trigonal GaAlNAs (space group No. 156), neutral vacancy on the N sublattice, 36-atom supercell
functional: PBE
density of states within about 0.4 eV of the Fermi level: 0.202 states/eV per atom

orthorhombic Fe2Co (space group No. 69), (010)-oriented surface, 6.0 Å thin film
functional: PBEsol
net magnetic moment: 2.35 μB per atom

trigonal HfZr2S6 (space group No. 164), (0001)-oriented surface, 8.7 Å thin film
functional: SCAN
electron affinity: 4.73 eV

TaNbTc2, slab model of the (110) surface, slab thickness of about 9 Å
functional: r²SCAN
density of states within about 0.2 eV of the Fermi level: 0.716 states/eV per atom

Ta2CS, slab model of the (11-20) surface, thickness ≈ 8 Å, indices referred to the ordered cell, Si substituted for the outermost C
functional: r2SCAN+SOC
density of states within about 0.2 eV of the Fermi level: 0.490 states/eV per atom

rhombohedral Ta2Nb2C3 (space group No. 160), (11-20)-oriented surface, 7.8 Å thin film
functional: PBE
density of states within about 0.2 eV of the Fermi level: 0.655 states/eV per atom

monoclinic InAlPBi (space group No. 8)
functional: r2SCAN+rVV10
calculated band gap: 0.00 eV

cotunnite-type CaH2, (010)-oriented surface, 3.6 Å thin film
functional: HSE06@PBE
electron affinity: 1.32 eV

monoclinic In2GaAlN4 (space group No. 6)
functional: PBEsol
remark: doubtful: it includes the strain energy of another functional's geometry
formation energy: -0.41 eV per atom

fluorite-type CoSi2 (space group No. 225), (111)-oriented surface, 9.2 Å thin film
functional: r²SCAN
density of states within about 0.2 eV of the Fermi level: 0.662 states/eV per atom

orthorhombic CdSeO3 (space group No. 62), N at the O position (1-fold site), dopant: N, 4.17%
functional: WC
net spin moment of the cell: 1 μB
largest spin moment on one atom: 0.684 μB

trigonal PtSeTe (space group No. 164), (10-10)-oriented surface, 13.6 Å thin film
functional: PET-OMAD-S (machine-learned potential)
surface energy: 0.72 J/m²

alpha-PbO
functional: rev-vdW-DF2
lattice constant a: 4.033 Å
measured: a = 3.98, c = 5.023 Å (α-PbO litharge, tetragonal)

rhombohedral Ga2Te3 (space group No. 166)
functional: PBEsol
calculated band gap: 0.00 eV
measured: Ga2Te3 (sphalerite type, F-43m): band gap 1.1 eV

cubic NaLiSe (space group No. 216), (110)-oriented surface, 18.4 Å thin film
functional: PBEsol
remark: doubtful: it includes the strain energy of another functional's geometry
surface energy: 0.37 J/m²

CoAl (space group R-3m), neutral Al vacancy, 32-atom cell, Co-rich
functional: PBEsol
formation energy: 1.52 eV

monoclinic HfTi3O8 (space group No. 3)
functional: PBEsol
lattice constant a: 4.635 Å
lattice constant b: 5.547 Å
lattice constant c: 4.959 Å

SnC (space group R3m), neutral Sn vacancy (site 2 of 4), 32-atom cell
functional: r²SCAN
density of states within about 0.4 eV of the Fermi level: 0.104 states/eV per atom

CrB-type YSi, (100)-oriented surface, 4.3 Å thin film
functional: PBE
work function: 3.62 eV

TiVSi4 (space group F222)
functional: PET-MAD-S 1.6 (machine-learned potential)
formation energy: -0.48 eV per atom

BeCdSSe (space group R3m), (11-20) surface, 7.7 Å film
functional: PBE0@PBE
calculated smallest direct gap: 3.972 eV

B2 MgSc, Pb at the Mg position, 1/16 substitution
functional: LDA
remark: doubtful: it includes the strain energy of another functional's geometry
substitution energy: -1.40 eV

monoclinic WMoSe2Te2 (space group No. 6)
functional: LDA
density of states within about 0.4 eV of the Fermi level: 0.316 states/eV per atom

NbWSe4 (space group Pmmn)
functional: LDA
remark: doubtful
density of states within about 0.4 eV of the Fermi level: 0.465 states/eV per atom